DFT results

| Formula | System | Functional | Remark | Isotropic ¹¹⁵In hyperfine coupling [MHz] | Principal ¹¹⁵In hyperfine value (smallest in size) [MHz] | Principal ¹¹⁵In hyperfine value (middle in size) [MHz] | Principal ¹¹⁵In hyperfine value (largest in size) [MHz] |
|---|---|---|---|---|---|---|---|
| low-density amorphous InGaZnO4 (5.24 g/cm³) | In atom (neighbours O at 1.98, 2.06 and 2.09 Å; H at 1.90 Å; nearest metal Zn at 3.31 Å; 1.9 Å from the defect) at an O vacancy holding one H (charge 0; as H on metal; the missing O was bonded to 2 In, 1 Ga and 1 Zn; nearest metals Zn at 1.7 Å, Ga at 1.9 Å, In at 2.3 Å, In at 2.6 Å and In at 3.9 Å) | r²SCAN | not checked against measurements; a learned potential made the glass; this method's Ga and In couplings were 30 to 70% too small in two measured radicals; the isotropic part lacks core polarization; this form is never the stable one in HSE06 | 468 | 433 | 436 | 534 |